Computed values

A surface In atom (bonded to 4 O, and to 2 F of the adsorbate; 1.0 Å below the adsorbate-free surface's top heavy atom) beside reacted WF6 (split into F5W (on In and O) and F (on In)) on bixbyite In2O3 exposing an adsorbate-free (111) plane (adsorbed at a surface density of 0.56 × 10¹⁴ per cm²) was studied in HSE06 ΔSCF on r2SCAN+rVV10 geometries (remark: its lab check passed, but had no case like this; other products may be lower), where its XPS chemical shift of In 3d5/2 from the substrate component equals 0.45 eV.